DFT results

PBEsol on r2SCAN geometries run on ZnTe (F-43m), Cl on Te's site at the coherent twin boundary on (111), a rotation twin, charge +1 (remark: not checked against measurements) finished: dopant segregation energy at the site closest to the fault plane, taken from the side of the polar fault with the lower dopant energy, negative values meaning segregation is favored = -0.014 eV
HSE06 on r2SCAN geometries run on ZnO (P63mc), Be on Zn's site at the prismatic stacking fault on (11-20), with a shift of 1/2[1-101], charge 0 (remark: not checked against measurements) finished: segregation energy at the site closest to the fault plane (negative = bound) = 0.031 eV, ΔE_seg (most favorable site near the fault, negative = segregation favored) = -0.105 eV
r2SCAN (VASP) run on aluminum (Al) (Fm-3m), Ir solute atom at an Al lattice site, coherent TB on (111), (remark: not checked against measurements) finished: segregation energy at the site closest to the fault plane (negative = bound) = 0.002 eV, ΔE_seg (most favorable site near the fault, negative = segregation favored) = -0.026 eV
PBEsol on rescaled r2SCAN geometries (VASP) run on gold (Au) (Fm-3m), Sb solute atom at an Au lattice site, coherent TB on (111), (remark: not checked against measurements) finished: segregation energy at the site closest to the fault plane (negative = bound) = -0.071 eV
BEEF-vdW on rescaled rev-vdW-DF2 geometries run on O substituting for one Al atom in the top layer of Al/Ir-terminated IrAl(110), O relaxes off the site (remark: the same calculation in rev-vdW-DF2 missed its lab check on pure metals; reference state: a whole plane shifted sideways, so it may depend on the slab's size) finished: E_segr from a like site at 4.4 Å depth to this site (negative if exothermic) = -2.52 eV
r²SCAN run on osmium (Os) (P63/mmc), Cd substituting for Os at the I2 intrinsic stacking fault on (0001) (remark: not checked against measurements; the reference site may not be converged) finished: segregation energy at the site closest to the fault plane (negative = bound) = -0.965 eV
PBEsol on r2SCAN geometries run on titanium disilicide (TiSi2) (Fddd), zirconium on the titanium sublattice at the (001) stacking fault, with a shift of 1/4[110], axes b < a < c (remark: not checked against measurements) finished: segregation energy at the site closest to the fault plane (negative = bound) = -0.044 eV, ΔE_seg (most favorable site near the fault, negative = segregation favored) = -0.065 eV
rev-vdW-DF2 run on W substituting for one Co atom at a depth of 0.1 Å in Co/Si-terminated CoSi(100) (remark: this method missed its lab check on pure metals) finished: E_segr from a like site at 4.3 Å depth to this site (negative if exothermic) = -0.29 eV
PBEsol on r2SCAN geometries run on MoSi2 (I4/mmm), Al on Mo's site at the stacking fault on (110), with a shift of 1/4[1-11] (remark: not checked against measurements) finished: segregation energy at the site closest to the fault plane (negative = bound) = -0.104 eV
PBEsol on r2SCAN geometries run on iridium (Ir) (Fm-3m), substitutional Cd on the Ir site at the maximum of the generalized stacking fault energy (GSFE) curve for 1/6[11-2] slip on the (111) plane (remark: not checked against measurements) finished: segregation energy at the site closest to the fault plane (negative = bound) = -0.327 eV
PBEsol on r2SCAN geometries run on copper (Cu) (Fm-3m), substitutional Si on the Cu site at the maximum of the generalized stacking fault energy (GSFE) curve for 1/2[1-10] slip on the (110) plane (remark: not checked against measurements) finished: segregation energy at the site closest to the fault plane (negative = bound) = -0.239 eV
rev-vdW-DF2 run on one B atom replacing one Si atom 1.5 Å under the Si-terminated (111) face of CoSi2 (remark: this method missed its lab check on pure metals; the thin clean slab is slightly more stable with its upper planes slid; reference state: a whole plane shifted sideways, so it may depend on the slab's size) finished: E_segr from a like site at 6.1 Å depth to this site (negative if exothermic) = 0.02 eV